Calculated properties

Hf3O3N2 [Cmc21, #36] was studied in r²SCAN, where its shear modulus equals 84 GPa and its E-modulus equals 223 GPa.
Ca2HfTiO6 [R3] was studied in r2SCAN+U, where its shear modulus equals 66 GPa and its E-modulus equals 172 GPa.
Within r²SCAN, MgNi2O3 [Fm-3m, #225] is found to have a shear modulus of 113 GPa and an E-modulus of 286 GPa.
Within r2SCAN+rVV10, ordered InAs0.125P0.875 [Pm, #6] is found to have a shear modulus of 33 GPa and an E-modulus of 85 GPa.
stannite Ag2ZnSnS4 was studied in r²SCAN, where its shear modulus equals 18 GPa and its E-modulus equals 49 GPa.
Within r²SCAN, CsAlSnO4 [P21, #4] is found to have a shear modulus of 18 GPa and an E-modulus of 47 GPa.
In4W6N9 [P-62m, #189] was studied in r2SCAN+rVV10, where its shear modulus equals 39 GPa and its E-modulus equals 105 GPa.
Within r2SCAN+rVV10, Sc4GeTe4 [P21/m] is found to have a shear modulus of 27 GPa and an E-modulus of 67 GPa.
TlSr16Hf7O32 [P2/m] was studied in r²SCAN, where its shear modulus equals 54 GPa and its E-modulus equals 142 GPa.
LaCu3O4 [Pm-3n, #223] was studied in PBEsol, where its shear modulus equals 53 GPa and its E-modulus equals 144 GPa.
ScSi2 [Cmcm, #63] was studied in r²SCAN, where its shear modulus equals 74 GPa and its E-modulus equals 175 GPa.
BeCo23O24 [P1, #1] was studied in r2SCAN+U, where its shear modulus equals 37 GPa and its E-modulus equals 103 GPa.
Mg2SiO4 [Fd-3m] was studied in r2SCAN+rVV10, where its shear modulus equals 130 GPa and its E-modulus equals 320 GPa. Experimentally, Mg2SiO4 (Fd-3m) has a shear modulus of 119 GPa (ringwoodite). Experimentally, Mg2SiO4 (forsterite, Pnma) has a Young's modulus of 201.39 GPa.
Within r²SCAN, LiBiSc2Mo6O24 [P21, #4] is found to have a shear modulus of 18 GPa and an E-modulus of 40 GPa.
Within r2SCAN+U, GaVO4 [Cmcm] is found to have a shear modulus of 63 GPa and an E-modulus of 160 GPa.
ThAl4C4 [P4/n, #85] was studied in r²SCAN, where its shear modulus equals 111 GPa and its E-modulus equals 270 GPa.